According to r2SCAN+rVV10, K2Pb2USe6 (space group C2/m) has a U–Se nearest-neighbor distance of 2.69 Å, a Pb–Se nearest-neighbor distance of 3.01 Å and a K–Se nearest-neighbor distance of 3.27 Å.
At the r2SCAN+rVV10 level, C18H14ClF3O2 (space group P21) shows a C–H nearest-neighbor distance of 1.08 Å, a C–O nearest-neighbor distance of 1.19 Å, a C–F nearest-neighbor distance of 1.34 Å, a dNN(C–C) of 1.38 Å and a C–Cl nearest-neighbor distance of 1.73 Å.
At the r2SCAN meta-GGA level, FeCuZn (space group Pbcm) shows a dNN(Fe–Fe) of 2.48 Å and a Cu–Zn nearest-neighbor distance of 2.50 Å.
At the r2SCAN+rVV10 level, GdBr3·6H2O (space group P2/c) shows an O–H nearest-neighbor distance of 0.97 Å, a H–Br nearest-neighbor distance of 2.26 Å and a Gd–O nearest-neighbor distance of 2.36 Å.
At the r2SCAN meta-GGA level, Al1 La1 Pt1 Zn2 (space group Imm2) shows a Pt–Al nearest-neighbor distance of 2.51 Å, a dNN(Zn–Zn) of 2.55 Å and a La–Zn nearest-neighbor distance of 3.23 Å.
At the r2SCAN+rVV10 level, C8H12Cl6N4O2Re (space group P21/c) shows an O–H nearest-neighbor distance of 0.97 Å, a N–H nearest-neighbor distance of 1.07 Å, a C–H nearest-neighbor distance of 1.08 Å, a C–N nearest-neighbor distance of 1.31 Å, a H–Cl nearest-neighbor distance of 2.26 Å and a Re–Cl nearest-neighbor distance of 2.35 Å.
At the r2SCAN meta-GGA level, Ag (space group Im-3m) shows a dNN(Ag–Ag) of 2.83 Å.
At the r2SCAN meta-GGA level, Mg2 P7 Rh12 (space group P-6) shows a Rh–P nearest-neighbor distance of 2.24 Å and a Mg–Rh nearest-neighbor distance of 2.91 Å.
At the r2SCAN meta-GGA level, Cs1 Li1 O6 P2 (space group Fdd2) shows a P–O nearest-neighbor distance of 1.48 Å, a Li–O nearest-neighbor distance of 1.89 Å and a Cs–O nearest-neighbor distance of 2.97 Å.
At the r2SCAN meta-GGA level, Ag3 Ru1 Sc2 (space group P4/mmm) shows a Sc–Ru nearest-neighbor distance of 2.77 Å and a dNN(Ag–Ag) of 2.83 Å.
At the r2SCAN meta-GGA level, ScMg2Zn6 (space group P6/mmm) shows a dNN(Zn–Zn) of 2.51 Å, a Mg–Zn nearest-neighbor distance of 2.94 Å and a Sc–Zn nearest-neighbor distance of 2.94 Å.
According to r2SCAN meta-GGA, Ba2 In3 Pd2 (space group C2/m) has a Pd–In nearest-neighbor distance of 2.77 Å and a Ba–Pd nearest-neighbor distance of 3.29 Å.
At the r2SCAN meta-GGA level, In1 Mg5 Sc4 (space group C2/m) shows a Sc–In nearest-neighbor distance of 3.04 Å, a Sc–Mg nearest-neighbor distance of 3.05 Å and a dNN(Mg–Mg) of 3.08 Å.
According to r2SCAN meta-GGA, SrFeRhSi2 (space group I-4m2) has a Fe–Si nearest-neighbor distance of 2.36 Å, a Rh–Si nearest-neighbor distance of 2.36 Å and a Sr–Si nearest-neighbor distance of 3.24 Å.
According to r2SCAN meta-GGA, Mo1 Ta1 (space group P21/m) has a dNN(Mo–Mo) of 2.72 Å and a Ta–Mo nearest-neighbor distance of 2.74 Å.
According to r2SCAN meta-GGA, Sr3Pt3In (space group C2/m) has a dNN(Pt–Pt) of 2.69 Å, a Pt–In nearest-neighbor distance of 2.72 Å and a Sr–Pt nearest-neighbor distance of 3.11 Å.
At the r2SCAN+rVV10 level, Bi2 Ca1 Se4 (space group Cmcm) shows a Bi–Se nearest-neighbor distance of 2.84 Å and a Ca–Se nearest-neighbor distance of 2.89 Å.
At the r2SCAN meta-GGA level, Ni4Cu2Zn3 (space group C2/m) shows a Ni–Zn nearest-neighbor distance of 2.47 Å and a Ni–Cu nearest-neighbor distance of 2.48 Å.
At the r2SCAN meta-GGA level, Al2 Au3 Cu1 (space group Imma) shows an Au–Al nearest-neighbor distance of 2.68 Å and a Cu–Au nearest-neighbor distance of 2.72 Å.
According to r2SCAN meta-GGA, Sc5 Si4 (space group Pnma) has a dNN(Si–Si) of 2.45 Å and a Sc–Si nearest-neighbor distance of 2.68 Å.
At the r2SCAN+U level, Np1 O4 Pu1 (space group R-3m) shows a Pu–O nearest-neighbor distance of 2.33 Å and a Np–O nearest-neighbor distance of 2.34 Å.
According to r2SCAN meta-GGA, Nb1 Ru4 Sc3 (space group I4/mmm) has a Nb–Ru nearest-neighbor distance of 2.72 Å and a Sc–Ru nearest-neighbor distance of 2.72 Å.
According to r2SCAN+rVV10, LiScP2S6 (space group P-31c) has a P–S nearest-neighbor distance of 2.03 Å, a Sc–S nearest-neighbor distance of 2.60 Å and a Li–S nearest-neighbor distance of 2.68 Å.
At the r2SCAN meta-GGA level, Mo2 N6 Y3 (space group I4/mmm) shows a Mo–N nearest-neighbor distance of 1.94 Å and an Y–N nearest-neighbor distance of 2.23 Å.
At the r2SCAN+U+rVV10 level, ZrTiBr4 (space group Cm) shows a Ti–Br nearest-neighbor distance of 2.68 Å and a Zr–Br nearest-neighbor distance of 2.69 Å.
According to r2SCAN meta-GGA, Ge1 La1 Pt1 Si2 (space group I4mm) has a Pt–Si nearest-neighbor distance of 2.42 Å, a Pt–Ge nearest-neighbor distance of 2.53 Å and a La–Si nearest-neighbor distance of 3.22 Å.
According to r2SCAN meta-GGA, Al3 Ca3 Ir1 Si2 (space group P-62m) has an Ir–Al nearest-neighbor distance of 2.69 Å, an Al–Si nearest-neighbor distance of 2.71 Å and a Ca–Ir nearest-neighbor distance of 2.91 Å.
At the r2SCAN meta-GGA level, O3 Zr2 (space group Pnma) shows a Zr–O nearest-neighbor distance of 2.14 Å.
According to r2SCAN meta-GGA, CaCo2B6 (space group Immm) has a dNN(B–B) of 1.71 Å, a Co–B nearest-neighbor distance of 2.03 Å and a Ca–B nearest-neighbor distance of 2.72 Å.
At the r2SCAN meta-GGA level, Ag6 In1 Mg8 (space group R-3) shows a Mg–Ag nearest-neighbor distance of 2.78 Å and an Ag–In nearest-neighbor distance of 2.84 Å.
At the r2SCAN meta-GGA level, Ge1 Sc1 Zr1 (space group I4/mmm) shows a Zr–Ge nearest-neighbor distance of 2.79 Å and a dNN(Sc–Sc) of 2.82 Å.
At the r2SCAN+rVV10 level, Rh1 S4 Sn1 (space group P2/m) shows a Rh–S nearest-neighbor distance of 2.34 Å and a Sn–S nearest-neighbor distance of 2.53 Å.